Simulation summary

Q: What does r2SCAN meta-GGA give for Mg3ZnO2S2 [C2]?
A: The m_e* is 0.27 m_0.

Q: What does DFT-LDA give for ordered In0.4Al0.6P [I-4m2] (at 3 GPa)?
A: The volume is 21 A^3/atom.

Q: What does HSE06 hybrid DFT give for LuAlTa2O8 [Imm2] (on the lattice of ScAlTa2O8)?
A: The calculated minimum direct band gap is 4.479 eV.

Task: estimate the DFT (PBEsol) result for SrLaNS [R3m].
Answer: static relative permittivity 25